| compound | space group | system | theory | remark | result |
|---|---|---|---|---|---|
| elementary step CCCHC(C)O* → CCCHCC* + O* on the Al/Cu-terminated θ-CuAl2(101) surface | - | - | r2SCAN+rVV10//rev-vdW-DF2 | the same calculation in rev-vdW-DF2 missed its lab check; the surface itself rearranges; a much lower path may exist | activation barrier from the adsorbed reactant 1.20 eV |
| gas-phase reaction Ta((CH3)3CN)(N(CH3)2)3 + SiH4 → Ta((CH3)3CNH)(N(CH3)2)3(SiH3) | - | - | r2SCAN-D4//ωB97X-D3(BJ) | not checked against measurements | activation enthalpy at 298 K (from separated reactants, singlet path) 95.6 kJ/mol |
| first intermediate in the aqueous cleavage of the Ge-N bond of GeF3-NH2 (a cluster model of the oxidised surface of a nitride of Ge) by acid hydrolysis with H3O⁺ | - | 3 further explicit waters, etchant at 1 mol/L, associative path; at this point: adduct | ωB97M-V/SMD//B3LYP-D4 | - | Ge-N Wiberg bond order (bond to the leaving group) 0.81; intrinsic atomic orbital charge on the central Ge 1.86 e; intrinsic atomic orbital charge on the leaving N -0.93 e; Ge-O Wiberg bond order (new bond) 0.40 |
| H diffusion along the (21-31) twin boundary in hcp Ru | - | - | DFT (PBEsol) | the same calculation in r2SCAN missed its lab check | migration barrier of the interstitial H (along [-12-1-3]) 0.13 eV; migration barrier of the interstitial H (in the plane, perpendicular to [-12-1-3]) 0.72 eV |
| reaction Rh(Cp)* + H* → Rh* + CpH* on Rh(100) | - | - | r2SCAN+rVV10//rev-vdW-DF2 | this method puts whole depositions too far uphill | reaction energy (each species adsorbed separately) 0.29 eV |
| aqueous conversion of [Ru(C2HO4)(H2O)5]⁺ (octahedral, singlet, ligand bound by 1 carboxyl O, protonated at carboxyl O) to [Ru(C2HO4)(H2O)4]⁺ (octahedral, singlet, ligand bound by 2 carboxyl O, protonated at carboxyl O) | - | balanced by liquid water; ligand, in any protonation state: oxalate | LC-ωPBE-D3(BJ)/SMD//B3LYP-D4 with no outer waters | not checked against measurements | standard Gibbs energy change at 25 °C 0.9 kJ/mol |
| wurtzite gallium(III) nitride | P6_3mc | lithium-manganese pair (Li_i–Mn_Ga), charge 0, spin 5/2, about Cs symmetry, nucleus: N with 1 Li at 1.94 Å, 3 Ga at 1.94 to 1.95 Å and 1 Mn at 2.15 Å, 2.15 Å from the atom with the most spin | HSE06 hybrid DFT | - | isotropic ¹⁴N hyperfine coupling a 2.60 MHz; axial ¹⁴N hyperfine coupling b (A∥ = a + 2b) 0.39 MHz; quadrupole coupling eQVzz/h of ¹⁴N -1.34 MHz; field-gradient asymmetry η 0.17; net spin on the atom (in its Voronoi cell) 0.058 electrons; net s spin on the atom (in its PAW sphere) 0.004 electrons |
| zinc-blende gallium(III) arsenide | F-43m | tin-oxygen pair (Sn_Ga–O_As), charge +1, spin 1/2, about C3v symmetry, nucleus: Ga with 1 O at 2.03 Å and 3 As at 2.44 to 2.51 Å, 3.82 Å from the atom with the most spin, mean of 3 alike | DD-PBE0 on HSE06 geometries | this charge is never the stable one; the isotropic part lacks core polarization | isotropic ⁶⁹Ga hyperfine coupling a -5.42 MHz; axial ⁶⁹Ga hyperfine coupling b (A∥ = a + 2b) 2.21 MHz |
| gas-phase dissociative electron attachment e⁻ + SiMe3(NEtMe) → SiMe3 + NEtMe⁻ | - | - | CCSD(T)//ωB97X-D3(BJ) | not checked against measurements | thermochemical threshold energy at 0 K 3.47 eV |
| amorphous indium gallium zinc oxide with an atomic ratio of In:Ga:Zn = 3:2:1 | - | 36 In atoms, undefected host, quenched structure no. 8 | r2SCAN meta-GGA | not checked against measurements; a learned potential made the glass | standard deviation over atoms of the initial-state In 1s shift 0.26 eV; lowest initial-state In 1s binding-energy shift (relative to their mean) -0.42 eV; highest initial-state In 1s binding-energy shift (relative to their mean) 0.68 eV |
| aqueous conversion of [WO(C2H3O2)(OH)2(H2O)2] (distorted octahedral, doublet, ligand bound by 1 carboxyl O) to [WO(C2H3O2)(OH)2(H2O)] (trigonal bipyramidal, doublet, ligand bound by 1 carboxyl O) | - | balanced by liquid water; ligand, in any protonation state: acetate | PBE0-D3(BJ)/SMD//B3LYP-D4 with no outer waters | not checked against measurements | standard Gibbs energy change at 25 °C 10.4 kJ/mol |
| monoclinic HfO2(001) on amorphous SiO2 | - | O atom (bonded to 1 Al at 1.81 Å and 2 Hf at 2.16 to 2.33 Å; bonded to the added Al; 1.9 Å into the monoclinic HfO2 from the interface) at an O vacancy with 2 Al in place of 2 Hf beside it (charge 0; 1.3 Å into the monoclinic HfO2 from the interface) in a stack | HSE06 ΔSCF | atoms' shifts narrowly missed their lab check; one small model of the interface | core-level O 1s binding-energy shift (relative to the same atom without the defect) -0.08 eV |
| intermediate in the aqueous oxidation of the Si-Sb bond of Si(OH)3-SbH2 (a cluster model of antimony-doped silicon) by HO2⁻ | - | 3 further explicit waters, etchant at 1 mol/L, multistep oxidation; at this point: adduct | ωB97M-V/SMD//B3LYP-D4 | - | Si-Sb Wiberg bond order (bond to the leaving group) 0.78; intrinsic atomic orbital charge on the central Si 1.56 e; intrinsic atomic orbital charge on the leaving Sb -0.01 e |
| amorphous indium gallium zinc oxide with an atomic ratio of In:Ga:Zn = 1:4:1 | - | Zn atom (with a share of the trapped electrons; neighbours O at 1.90, 1.96 and 2.10 Å; nearest metal In at 2.61 Å; 3.37 Å from the defect) at interstitial H (charge -1; as a hydroxyl; nearest metals Ga at 2.2 Å, Ga at 2.7 Å, Ga at 2.7 Å, Ga at 2.8 Å and In at 3.0 Å) | LAK on r2SCAN geometries | such values missed their lab check; a learned potential made the glass; metals trap two of the electrons, and in HSE06 such forms are almost never as stable as charge +1; includes a lasting rearrangement of the glass | quadrupole coupling C_Q of ⁶⁷Zn 26.0 MHz; field-gradient asymmetry η 0.12 |
| amorphous InGaZnO4 with 6.9 OH per nm² | - | O atom (in C6H19N3OTa; bonded to H and Ta) of the adsorbed product of the step O-Ta(NMe2)4* + H2O → O-Ta(NMe2)3(OH)* + HNMe2 (earlier: Ta(NMe2)5 binds at O-H and loses NMe2 as HNMe2), coverage 0.86 per nm² | r2SCAN ΔSCF on r2SCAN+rVV10 geometries | its lab check passed, but had no case like this; one small patch, and a learned potential made the glass; the surface is metastable, as it has a lower form; the product may have lower forms | core-level O 1s binding energy (from the vacuum level of the adsorbate-free surface, calibrated to one measured line) 536.26 eV; core-level O 1s binding-energy shift (relative to the substrate's own line) 1.71 eV; initial-state part of the O 1s shift (relative to the substrate's own line) 0.38 eV; final-state (screening) part of the O 1s shift (relative to the substrate's own line) 1.33 eV |
| antiparallel bilayer of GaSe-type GaTe in AbbA AccA stacking | - | sites labeled bottom to top, uppercase for anions and lowercase for cations | r2SCAN+rVV10 | not checked against measurements | energy relative to AbbA BaaB stacking 81.43 meV per unit cell; interlayer spacing between the facing atomic planes 4.327 Å |
| titanium mononitride (TiN) | Fm-3m | niobium substitutional on titanium (Nb_Ti) | r2SCAN meta-GGA | not checked against measurements | solution energy (against bulk Nb and bulk Ti) 1.69 eV |
| amorphous indium gallium oxide with an atomic In:Ga ratio of 1:5 | - | O atom (neighbours Ga at 1.87 Å (which has 4 O), Ga at 1.88 Å (5 O), Ga at 1.91 Å (5 O)), quenched structure 7, no defects, broadening of 1 eV, energy axis shifted so the ZnO peak matches experiment | r2SCAN with a full core hole | not checked against measurements; a learned potential made the glass | peak cross-section of the O K-edge absorption (1st of 3 peaks) 1.16 Mb; peak cross-section of the O K-edge absorption (2nd of 3 peaks) 0.77 Mb; peak cross-section of the O K-edge absorption (3rd of 3 peaks) 0.44 Mb |
| bare AlN(10-10) | - | ordered monolayer of the sulfonic acid C12H26O3S (R-SO3H → RSO3* + H*, R = dodecyl, H* on a surface anion) | BEEF-vdW on rev-vdW-DF2 geometries | this kind of calculation missed its lab check | packing density with the lowest energy per molecule (out of 2.59, 3.24 and 4.32) 3.24 molecules/nm² |
| reaction Mo((CH3)3CN)2(N(CH3)2)* → Mo((CH3)3CN)2* + N(CH3)2* on Mo/Si-terminated tetragonal MoSi2(110) | - | - | rev-vdW-DF2 | - | Mo-N distance in the transition state (breaking bond) 2.97 Å; magnitude of the transition state's imaginary frequency (rigid slab) 141 cm-1; net Bader charge on the adsorbate in the transition state -1.18 e; zero-point correction to the forward barrier -0.05 eV |
| SiH3N(CH3)2* dissociation into SiH2N(CH3)2* and H* on Si-terminated NbSi2(10-12) with 16.3 preadsorbed F atoms per nm² | - | in-plane cell area 1.53 nm² | RPBE//rev-vdW-DF2 | the layer has a lower arrangement that the search missed; the surface itself rearranges; the layer rearranges into a higher form than its reference, and a lower one may exist; may include a further rebuilding of the surface; it binds differently on the clean surface | energy of the transition state less that on the clean surface, both relative to the gas 1.86 eV |
| iridium dioxide (IrO2) | P4_2/mnm | gallium diffusion by exchange with a vacancy, occupying the Ir lattice site, associated with a missing Ir atom | optB86b-vdW on r2SCAN geometries | not checked against measurements | solute-vacancy binding energy (positive if they attract) 0.00 eV |
| a Ga vacancy with added H near the interface of pseudomorphic Al0.25Ga0.75N on GaN(0001) | - | 4.2 Å into the Al0.25Ga0.75N from interface 1, the Ga face, (0001), of GaN against Al0.25Ga0.75N | HISS | one site in one model; not checked against measurements | binding energy (positive if bound) relative to a free H atom (charge 0 before and after) 5.03 eV; binding energy (positive if bound) relative to a free H atom (charge -1 before and after) 5.01 eV; binding energy (positive if bound) relative to a free H atom (charge -2 before and after) 5.05 eV; binding energy (positive if bound) relative to a free H atom (Fermi level at mid-gap of GaN) 5.01 eV; binding energy (positive if bound) relative to a free H atom (Fermi level at the CBM of GaN) 3.67 eV |
| the gas-phase dissociative ionization e⁻ + Cr(C6H6)(CO)3 → Cr(CO)3⁺ + C6H6 + 2 e⁻ | - | - | ωB97M-V//ωB97X-D3(BJ) | not checked against measurements; far from the other functionals | thermochemical threshold energy at 0 K 8.38 eV |
| clean monoclinic ZrO2(-111) slab | - | C atom (bonded to 3 H and N; C-N 1.43 Å) of intact adsorbed Ta(NMe2)5, θ = 0.75 nm⁻² | r2SCAN on r2SCAN+rVV10 geometries | partly dissociated, with a bond stretched by over 18% | Bader charge of C (ground state) 0.42 e; Bader charge of C (with the core hole, counting its charge) -0.73 e; adsorbate's gain of Bader electrons with the core hole (which overstates the charge transfer) 0.13 |
| single adatom of W on Cu(100) with one quarter of its top-layer sites taken by Co | - | - | RPBE | the same calculation in r2SCAN+rVV10 missed its lab check on metal adatoms; the adatom is metastable, as it's lower once it enters or rearranges the surface; functionals disagree on its spin; the added element's arrangement is assumed | adsorption energy from the free atom (negative if bound) -4.087 eV |
| neodymium-doped wurtzite GaN (33.3% of cation sites) | - | single-domain, fully relaxed Ga32Nd16N48 supercell, one special quasi-random structure | r2SCAN meta-GGA | the same calculation in r2SCAN+rVV10 missed its lab check | piezoelectric constant d33 11.3 pm/V; piezoelectric constant d31 -6.3 pm/V; piezoelectric constant d15 -9.6 pm/V; piezoelectric constant d33,f of a clamped film (along c) 5.28 pm/V |
| hydroxylated MgO(111), with 13.1 bridging OH per nm² | - | band of the bend of OH bonded to three Mg (mixed with the bend of OH bonded to Hf and three Mg; the 4th highest in wavenumber of 4 such; 6 modes per cell) at the reacting site after the step O-H* + Hf(NMe2)4 → O-Hf(NMe2)3* + HNMe2, 0.9 nm² cell | DFT (PBEsol) | not checked against measurements; the product may have lower forms; less sure, as it couples to atoms that were held | infrared intensity (per cell, field normal to the surface) 24 km/mol |
| 3C-silicon carbide | - | phosphorus-boron pair (P_Si–B_C), 3C polytype, charge +1, spin 1/2, about Cs symmetry, nucleus: Si with 3 C at 1.87 to 1.90 Å and 1 B at 2.01 Å, 2.01 Å from the atom with the most spin, mean of 2 alike | HSE06 hybrid DFT | probably depends on the cell's size; the isotropic part lacks core polarization | isotropic ²⁹Si hyperfine coupling a -5.25 MHz; axial ²⁹Si hyperfine coupling b (A∥ = a + 2b) -15.2 MHz |
| amorphous GeSe2 | - | reaction Se-Se + H2S → Se-SH + H-Se of one molecule with one Se-Se bond, at one 2.34 Å bond picked for a low transition state and for a low product, with the attacked Se bonded to 1 Se and 1 Ge, and the leaving Se to 1 Se and 1 Ge at an angle of 101° to the bond | rev-vdW-DF2 on r2SCAN+rVV10 geometries | barely checked against measurements; a learned potential made the glass; other bonds change too; probably about 0.2 eV too low, to judge by coupled cluster on molecules; a higher saddle may lie on the way | activation barrier (from the molecule's lowest state beside the bond) 1.09 eV |
| Ge-substituted AlSb (F-43m, 3.12% Ge occupancy on the Al site, 5.4×10²⁰ cm⁻³) | - | neutral dopants in a periodic supercell, lattice constants fixed at the undoped r2SCAN+rVV10 values, without SOC | LAK on r2SCAN geometries | not checked against measurements | shift on doping of the lowest level into which the conduction band edge splits (minority spin) -0.313 eV; spectral weight of the lowest level into which the conduction band edge splits (minority spin) 14 %; shift on doping of the second-lowest level into which the conduction band edge splits (minority spin) 0.025 eV; spectral weight of the second-lowest level into which the conduction band edge splits (minority spin) 82 % |
| amorphous Ga-Zn oxide (Ga:Zn = 1:2) | - | O atom (bonded to 1 Ga and 2 Zn; 3.72 Å from the defect) at interstitial H (charge -1; as a hydroxyl; nearest metals Zn at 2.4 Å, Zn at 2.4 Å, Zn at 2.7 Å, Zn at 2.9 Å and Ga at 3.3 Å) | HSE06 on r2SCAN geometries | such values missed their lab check; a learned potential made the glass; metals trap two of the electrons, and in HSE06 such forms are almost never as stable as charge +1; includes a lasting rearrangement of the glass | quadrupole coupling C_Q of ¹⁷O 4.59 MHz |